Ru(CH3C(O)CHC(CH2)O)(acac) adsorbed on Ru(10-15), acac: acetylacetonate / rev-vdW-DF2 (remark: this method missed its lab check) / ΔEf [Ru(s), CH4(g), H2O(g), H2(g) reference] 6.84 eV